Computed values

We ran DFT-r2SCAN on RuNb₇Ta (No. 44) and found that its calculated density is 9.888 g/cm³, its mean NN distance is 2.796 Å, its cell length a is 3.270 Å, its b is 9.769 Å, its c lattice constant is 9.801 Å and its mean interatomic distance between tantalum and its 8 nearest neighbouring atoms is 2.840 Å.

We ran DFT-PBEsol on Sr4MgZnSb4 (Cm) and found that its calculated density is 4.789 g/cm³, its mean NN distance is 2.991 Å, its cell length a is 17.51 Å, its b is 4.693 Å, its c lattice constant is 7.827 Å and its lattice parameter β (conventional cell) is 91.23 °.

When FeMnB₈ (No. 10) is calculated with DFT-r2SCAN, the calculated density is 4.579 g/cm³, the mean NN distance is 1.760 Å, the cell length a is 4.553 Å, the b is 2.973 Å, the c lattice constant is 5.284 Å and the lattice parameter β (conventional cell) is 90.07 °.

We ran DFT-PBEsol on MnSrBa₂S₅O (No. 107) and found that its calculated density is 4.279 g/cm³, its mean NN distance is 2.390 Å, its cell length a is 7.082 Å, its c lattice constant is 9.186 Å, its mean O NN distance is 1.726 Å and its mean S NN distance is 2.299 Å.